compound, space group, theory, remark, result
Ni₃Ti₄W, P4/mmm, SevenNet-l3i5 (machine-learned potential), doubtful: it relaxed to a cell whose proportions differ from the given one's by over 8%, incompressibility 169 GPa
AuIrSe2, R-3m, PET-OMat-S (machine-learned potential), -, Voigt–Reuss–Hill shear modulus 28.40 GPa; Hill Young's modulus EH 77.26 GPa; stiffness matrix element C11 126.6 GPa; stiffness matrix element C12 51.55 GPa; stiffness matrix element C13 70.61 GPa; stiffness matrix element C33 237.2 GPa